Simulation summary

Crystal & Case & Method & Remark & Free-surface segregation energy (interstitial, bulk Ir reference, solute on the Ir fracture face, negative = binding) [eV] \\
\hline
interfacial B in the Ir(111)/N-TaN(0001) coincidence interface (N-terminated TaN, WC structure type) & Γ = 1/1.02 atoms/nm², 16:13 interface supercell, twisted by 13.9°, TaN lattice strained 2.7% and 2.7% & r²SCAN & not checked against measurements; an idealized interface, with no sites tried inside the TaN; the fracture surfaces are metastable & -1.99 \\